formula & symmetry & system & theory & remark & top zone-centre optical mode [cm-1] \\
\hline
Cd2TiSe2S2 & Fmm2 & on the lattice of Cd2SnSe2S2 & DFT (PBEsol) & without LO-TO splitting & 411 \\
cubic Ca2Sn & Fm-3m, no. 225 & lattice parameters set to Ca2Ge values & hybrid DFT (HSE06) & without LO-TO splitting & 210 \\
rhombohedral Ti3In2 & R-3m, no. 166 & - & PET-OMat-S (machine-learned potential) & without LO-TO splitting & 230 \\
LuBrI2 & P21/m & -1.5% biaxial strain in the (010) plane & rVV10 & without LO-TO splitting & 156 \\